Simulation summary

We ran PBEsol on CsAgF5 [C2/m] and found that its lattice parameter b is 4.214 Å, its c lattice constant is 6.750 Å, its crystallographic density D$_{x}$ is 4.426 g cm⁻³, its mean nearest-neighbor separation is 2.117 Å and its conventional-cell β is 126.6 deg.

We ran PET-OMat-S (machine-learned potential) on BaCaRh$_{2}$Ge$_{2}$ [P4mm, no. 99] and found that its elastic stiffness c44 is 24.62 GPa, its VRH Poisson's ratio is 0.223, its polycrystalline longitudinal sound velocity is 3.759 km/s, its transverse sound velocity v$_{t}$ of the polycrystalline aggregate is 2.243 km/s and its θ$_{D}$^el is 254.3 K.

We ran PBEsol on InGdPtGe$_{2}$ [I-4m2, no. 119] and found that its computed energy band gap is 0.00 eV.

We ran r2SCAN on YRhH6 [R-3m] and found that its K$_{0}$ is 81 GPa.

When Mg3Ir2RhAl3 [P-62m] is calculated with PBEsol, the K$_{0}$ is 133 GPa.

When LaNiAl$_{4}$Ge$_{2}$ [R-3m, no. 166] is calculated with HISS+SOC, the computed energy band gap is 0.00 eV.

We ran r²SCAN+rVV10 on L12 FePd$_{3}$ (pressurized to 2.5 GPa) and found that its cell volume per atom is 14.1 Å³/atom.

When NbNi$_{5}$ [Cmmm, no. 65] is calculated with r²SCAN+rVV10, the cell volume per atom is 11.4 Å³/atom.

When Ag2GeTe3 [Cmc21] is calculated with PBEsol (remark: doubtful: differences from other cells or methods may come from unequal k-meshes, smearings or other settings), the average κ$_{L}$ at 300 K is 0.887 W m-1 K-1 and the mean κ$_{lat}$ of the monoisotopic crystal at T = 300 K is 0.891 W m-1 K-1.

When Na₂TlPSe₄ [#121] (at a pressure of 6 GPa) is calculated with HSE06, the computed minimum direct energy gap is 2.738 eV.

When Ba$_{2}$BiNbO$_{6}$ [C2/m, no. 12] (ε_[001] = -0.8%, uniaxial) is calculated with r2SCAN (remark: without LO-TO splitting), the maximum zone-center phonon frequency (no LO-TO splitting) is 755 1/cm.

When CsRbLi$_{3}$I$_{5}$ [Cm, no. 8] is calculated with r2SCAN, the polycrystalline longitudinal sound velocity is 2.356 km/s, the transverse sound velocity v$_{t}$ of the polycrystalline aggregate is 1.312 km/s and the θ$_{D}$^el is 129.1 K.